zinc-blende BP (space group F-43m), F on P's site, charge +1, 1 unpaired electron, F relaxed off the site by HSE06 (partly with r²SCAN force constants) + T-matrix (remark: not checked against measurements; leaves out scattering by the defect's spin or reorientation; from a small supercell, whose images affect the defect strongly) => resonant phonon-scattering frequency 4.1 THz
β-Si3N4, Ta-for-Si substitution, in the q = +1 charge state by PBEsol (partly with r²SCAN force constants) + T-matrix (remark: not checked against measurements; the defect's scattering is probably a little low; a weak resonance can come from the cell's size; this method makes the pure crystal's conductivity far too high) => resonant phonon-scattering frequency 2.6 THz
Si, substitutional Ta impurity, q = -1, 2 unpaired spins by HSE06 (partly with r²SCAN force constants) + T-matrix (remark: not checked against measurements; leaves out scattering by the defect's spin or reorientation; from a small supercell, whose images affect the defect strongly) => resonant phonon-scattering frequency 2.0 THz
3C-SiC (space group F-43m), La-for-C substitution, charge state +3, La relaxed off-center by PBEsol (partly with r²SCAN force constants) + T-matrix (remark: not checked against measurements; the defect's scattering is probably a little low; a weak resonance can come from the cell's size; from a small supercell, whose images affect the defect strongly) => resonant phonon-scattering frequency 2.9 THz
β-Ga2O3 (space group C2/m), As-for-O substitution, O site (CN = 3, incl. 2 Ga_tet), net charge +1 by PBEsol (partly with r²SCAN force constants) + T-matrix (remark: not checked against measurements; the defect's scattering is probably a little low; a weak resonance can come from the cell's size) => resonant phonon-scattering frequency 1.8 THz
Ge, substitutional Pt impurity, charge-neutral by r²SCAN + T-matrix (remark: not checked against measurements; rough, as its electronic state depends on the k-points) => resonant phonon-scattering frequency 0.75 THz
diamond (C), substitutional Ni impurity, defect charge +1, spin magnetic moment 1 μB by HSE06 (partly with r²SCAN force constants) + T-matrix (remark: not checked against measurements; leaves out scattering by the defect's spin or reorientation; rough, as its spin state depends on the k-points; rough, as a distortion around the defect is nearly unstable) => resonant phonon-scattering frequency 2.5 THz
zinc-blende GaAs (space group F-43m), P on Ga's site, charge +2 by PBEsol (partly with r²SCAN force constants) + T-matrix (remark: not checked against measurements; the defect's scattering is probably a little low; a weak resonance can come from the cell's size) => resonant phonon-scattering frequency 3.2 THz
MgO (space group Fm-3m), Zn on Mg's site, neutral by HSE06 (partly with r²SCAN force constants) + T-matrix (remark: not checked against measurements) => resonant phonon-scattering frequency 5.0 THz
InP, Cu interstitial, in the q = +1 charge state by r²SCAN + T-matrix (remark: not checked against measurements; the defect's scattering is probably a little low; a weak resonance can come from the cell's size; rough, as an atom is too loosely held to be harmonic) => resonant phonon-scattering frequency 1.3 THz
zinc-blende AlP (space group F-43m), As on Al's site, neutral by HSE06 (partly with r²SCAN force constants) + T-matrix (remark: not checked against measurements; from a small supercell, whose images affect the defect strongly) => resonant phonon-scattering frequency 2.4 THz
GaP, Sb-for-P substitution, charge-neutral by HSE06 (partly with r²SCAN force constants) + T-matrix (remark: not checked against measurements) => resonant phonon-scattering frequency 2.2 THz
wurtzite AlN (space group P63mc), As on N's site, charge +2, 2 unpaired electrons by r²SCAN + T-matrix (remark: not checked against measurements; the defect's scattering is probably a little low; a weak resonance can come from the cell's size; leaves out scattering by the defect's spin or reorientation; rough, as its electronic state depends on the k-points) => resonant phonon-scattering frequency 3.1 THz
c-BAs, Ge-for-B substitution, in the q = +1 charge state by PBEsol (partly with r²SCAN force constants) + T-matrix (remark: not checked against measurements; from a small supercell, whose images affect the defect strongly) => resonant phonon-scattering frequency 3.5 THz
ZnInGaO4 (space group R3m), Fe-for-Zn substitution, ordered configuration, +2 charge state, 4 unpaired spins by r²SCAN + T-matrix (remark: not checked against measurements; the defect's scattering is probably a little low; a weak resonance can come from the cell's size; leaves out scattering by the defect's spin or reorientation; the real, disordered material conducts heat much less well) => resonant phonon-scattering frequency 2.2 THz
AlAs, Li-for-Al substitution, in the q = -2 charge state by PBEsol (partly with r²SCAN force constants) + T-matrix (remark: not checked against measurements; the defect's scattering is probably a little low; a weak resonance can come from the cell's size; the change in the bonds probably reaches beyond the atoms calculated) => resonant phonon-scattering frequency 4.1 THz
zincblende Ge0.5Si0.5 (space group F-43m), W-for-Si substitution, neutral defect with 2 unpaired electrons, host modeled as ordered by PBEsol (partly with r²SCAN force constants) + T-matrix (remark: not checked against measurements; leaves out scattering by the defect's spin or reorientation; from a small supercell, whose images affect the defect strongly; the real, disordered material conducts heat much less well) => resonant phonon-scattering frequency 1.7 THz
bixbyite In2O3 (space group Ia-3), interstitial Fe, charge +3, 5 unpaired electrons by PBEsol (partly with r²SCAN force constants) + T-matrix (remark: not checked against measurements; the defect's scattering is probably a little low; a weak resonance can come from the cell's size; leaves out scattering by the defect's spin or reorientation; rough, as an atom is too loosely held to be harmonic) => resonant phonon-scattering frequency 0.96 THz
InN, Al-for-In substitution, charge-neutral by PBEsol (partly with r²SCAN force constants) + T-matrix (remark: not checked against measurements; the host's gap nearly or wholly closes in this functional) => resonant phonon-scattering frequency 4.8 THz
wurtzite BeO, Zn-for-Be substitution, charge-neutral by r²SCAN + T-matrix (remark: not checked against measurements) => resonant phonon-scattering frequency 4.8 THz
α-Al2O3, Cd-for-Al substitution, in the q = -1 charge state by r²SCAN + T-matrix (remark: not checked against measurements; the defect's scattering is probably a little low; a weak resonance can come from the cell's size) => resonant phonon-scattering frequency 3.4 THz